r2SCAN on r2SCAN+rVV10 geometries run on bare Ru(0001) surface, intact adsorbed Mo(NMe2)4, adsorbed at an areal density of 0.99/nm² finished: work function after adsorption = 3.08 eV